Calculated properties

O at the bcc W Σ9 (114)[1-10] symmetric tilt GB, solute coverage of one atom per 0.85 nm² by r2SCAN (remark: not checked against measurements) → surface segregation energy from an interstitial site in bulk W, solute at its most stable site on either fracture surface (negative if bound) -5.18 eV
amorphous SiO2 with 4.1 OH groups/nm², Al atom (in C4H10AlO; bonded to O and C, and to O of the surface) of reacted AlMe2(OiPr) (split into C4H10AlO (on O) and CH3 (on Si)), surface coverage 0.69 nm⁻² by HSE06 ΔSCF on r2SCAN+rVV10 geometries (remark: its lab check passed, but had no case like this; one small patch, and a learned potential made the glass; the surface is metastable, as it has a lower form; its calibration, in a metal, may not carry over; other products may be lower) → binding energy Eb of the aluminum 2p3/2 level with respect to the vacuum level of the surface without adsorbates (calibrated to one measured line) 80.31 eV
gas-phase reaction HF + Si(OCH3)(OSiH3)3 → CH3OH + SiF(OSiH3)3, second reactant: a molecular model of a methoxy group; surface modeled: silica by PBE0-D3(BJ)//ωB97X-D3(BJ) (remark: not checked against measurements) → enthalpy change of the reaction at 298 K -33.2 kJ/mol
wurtzite CdS (space group P63mc), fluorine in an interstitial position (F_i) by HSE06 → nearest-neighbour distance dNN of F (neighbour: S), charge +1 1.66 angstrom
wurtzite GaN with Sr on 4.17% of the cation sites and Zr on 4.17% of the cation sites, stress-free, one quasi-random Ga44Sr2Zr2N48 cell by r2SCAN+rVV10 → density ρ 6.020 g/cm3, effective frequency of polar phonons polarized perpendicular to c 533 1/cm, effective polar phonon frequency along c 495 1/cm
Os (space group P63/mmc), free-standing (0001) slab, 1.73 nm thick,, number of atomic layers N = 8 by r2SCAN → relaxed d_1,2 (top layer = 1) 2.081 angstrom, relaxed d_2,3 (top layer = 1) 2.163 angstrom, relaxed d_3,4 (top layer = 1) 2.173 angstrom
the gas-phase dissociative electron attachment e⁻ + MoF2(NH2) → MoF(NH2) + F⁻ by ωB97M-V//ωB97X-D3(BJ) (remark: not checked against measurements) → 0 K thermochemical limit for the reaction 2.19 eV
D011 Al3Ni, single-crystalline, (011) top surface, in-plane current with I ⟂ [100], specularity parameter p = 0 at all surfaces by r2SCAN + a Boltzmann size-effect model (remark: not checked against measurements; its bulk resistivity comes from a calculation that missed its lab check) → resistivity of a 5 nm wide square wire at 295 K 36.5 μΩ·cm, resistivity of a 10 nm wide square wire at 295 K 24.9 μΩ·cm, resistivity of a 20 nm wide square wire at 295 K 18.9 μΩ·cm
reaction InH2(NH3)(g) + e⁻ → InH2⁻(g) + NH3⁺(g) + e⁻ by B2GP-PLYP-D3(BJ)//ωB97X-D3(BJ) (remark: not checked against measurements) → 0 K thermochemical limit for the reaction 9.31 eV
bcc-Mo(001)/Cl/bcc-Mo(001) with an interfacial Cl areal density of 6.7 nm⁻², written bottom/top, parallel close-packed rows by PBEsol + Landauer transport (remark: the same calculation in r2SCAN missed its lab check on sharp joins of pure metals; an idealized interface) → area-normalized resistance 1.19 fΩ m², average reflection probability R 60.4 %, area-normalized Landauer conductance 0.5052 ×10¹⁵ S/m²
formation of HCl* and Ir* from IrCl* and H* on the Si-terminated (011) surface of IrSi (lattice constants b < a < c) by r2SCAN+rVV10//rev-vdW-DF2 (remark: this method puts whole depositions too far uphill) → energy change of the surface reaction, each species adsorbed on its own 1.71 eV
SiHI2* dissociation to SiI2* + H* on Si-terminated PtSi(011) (cell axes ordered b < a < c) by optB88-vdW//rev-vdW-DF2 (remark: the same calculation in rev-vdW-DF2 missed its lab check) → ETS − EIS, with the adsorbed reactant as initial state 0.51 eV
reaction Me-amd* → CH3NC(CH3)NCH2* + H* on Al/Co-terminated CoAl(110), Me-amd: N,N'-dimethylacetamidinate by harmonic transition-state theory on rev-vdW-DF2 (remark: this method missed its lab check on barriers; the program warned about an electronic state) → lg(k_fwd/s⁻¹) at 200 °C 9.1, lg(k_fwd/s⁻¹) at 300 °C 9.5, lg(k_fwd/s⁻¹) at 400 °C 9.8, log10(k_rev/s⁻¹) at 300 °C, per site at unit coverages 5.4
hydrolytic cleavage of the silicon–germanium bond of the SiGe model compound SiH(GeH3)(OH)-GeH3 by H2O in an aqueous medium, adduct-free direct route in pure H₂O, 3 explicit waters in addition to the reactants by ωB97M-V/SMD//B3LYP-D4 (remark: this method missed its lab check; ωB97M-V's barriers for Ge and SiGe are far above those from measured etch rates) → ΔG‡ at 25 °C (maximum rise in G from the reactants or any prior minimum) 83.0 kJ/mol, log10(k_Eyring/s⁻¹) per bond at 25 °C in pure water -1.7
α-Co, magnesium–vacancy pair (V_Co–Mg_Co), at the lowest point of the migration energy curve by RPBE → local magnetic moment on the solute atom -0.1 μB, defect-induced change in total magnetic moment -3.6 μB
Se site substituted by OH in free-standing 2D 1T-ZrSe2 by r2SCAN+rVV10 (remark: depends on the cell's size; one charge is never the lowest in HSE06 (negative U); such values missed their lab check) → acceptor level (0/-) above Ev 0.68 eV, acceptor level (0/-) below Ec 0.16 eV, (0/-1) transition level referenced to vacuum -5.31 eV
magnesium- and germanium-codoped wurtzite GaN, with 4.17% and 4.17% of cation sites occupied, respectively, zero external stress, random alloy modelled by one Ga44Mg2Ge2N48 SQS by HSE06 (remark: the same calculation in r2SCAN+rVV10 missed its lab check) → ε∞,⊥ 5.05, extraordinary component of the high-frequency dielectric tensor, E ∥ c 5.19
gas-phase dissociation MoCl3(OtBu) → MoCl3 + OtBu by ωB97M-V//ωB97X-D3(BJ) (remark: not checked against measurements) → bond strength (BDE, 0 K) 3.42 eV
zinc-blende GaAs (space group F-43m), Si migration by the interstitial mechanism, path: the lowest for long-range travel, charge +2 by PBEsol (remark: the same calculation in r2SCAN missed its lab check) → volume of migration, defined as +∂Em/∂p 4.2 Å^3, biaxial strain sensitivity of the activation energy for migration, (001) plane, tension positive, signed minimum over orientations -33 meV/%, dE_m/dε for in-plane biaxial strain, (001) plane (ε > 0 in tension, max. over orientations) 6 meV/%, min. dE_m/dε over orientations (uniaxial stress ∥ [110], tensile ε > 0) -87 meV/%, highest change in migration barrier per unit tensile strain over all orientations, uniaxial stress along [110] 55 meV/%
layered hexagonal (held flat) GaN with Sc on 41.7% of the cation sites, clamped to the wurtzite phase's (0001) plane at +1% biaxial strain, one quasi-random Ga28Sc20N48 cell by r2SCAN+rVV10 → average Bader charge of Ga 1.67 e, average Bader charge of Sc 1.88 e, average Bader charge of N -1.76 e
one Ca atom on free-standing monolayer 1H-TaS2 with one Ta vacancy by rev-vdW-DF2 (remark: not checked against measurements; leaving the opening costs more) → ΔE‡ for passage through the sheet from the most stable site 1.07 eV
wurtzite Al0.75Sc0.25N doped with 8.33% La on the cation sites, (0001) film, +3% biaxial strain, Al32Sc12La4N48 SQS cell, homogeneous polarization switching via the h-BN-like structure by r2SCAN (remark: not checked against measurements) → switching barrier Eb 184.5 meV per formula unit, energy of the switched state referenced to the as-built state, dopants staying on the same sites 24.6 meV per formula unit, Ps = ΔP/2 along the c axis 93.6 μC cm⁻²
amorphous In-Zn oxide (In:Zn = 5:1), H atom (neighbours Zn at 1.65 Å (which has 3 O), In at 1.90 Å (4 O); nearest O at 2.49 and 2.53 Å) at interstitial H (charge -1; as H on metal; nearest metals Zn at 1.6 Å, In at 1.9 Å, In at 2.9 Å, Zn at 3.1 Å and In at 3.5 Å) by r2SCAN (remark: such values missed their lab check, which had only other elements; a learned potential made the glass; usually not the lowest form at this charge) → nuclear quadrupole coupling constant C_Q of ²H 0.051 MHz, ηQ 0.70
gaseous Mo(CO)4(N2), name: tetracarbonyl(dinitrogen)molybdenum by r2SCAN-D4//ωB97X-D3(BJ) → IE_v 8.47 eV